Simulation summary

| Compound | Case | Functional | Remark | ¹⁴N isotropic hyperfine coupling constant [MHz] | ¹⁴N anisotropic hyperfine constant b (A∥ = a + 2b) [MHz] | ¹⁴N quadrupole coupling constant e²qQ/h [MHz] | net spin within the atom's Voronoi cell [electrons] |
|---|---|---|---|---|---|---|---|
| beta-trisilicon tetranitride | (P_{Si} + Va_{N}) complex, charge -3, spin 1/2, on the N site with 3 Si at a mean 1.74 Å, about Cs symmetry, nucleus: N with 2 Si at 1.62 to 1.63 Å, 2.51 Å from the atom with the most spin, mean of 2 alike | PBEsol on HSE06 geometries | its atoms moved far from the named sites | 8.45 | 2.05 | 0.85 | 0.044 |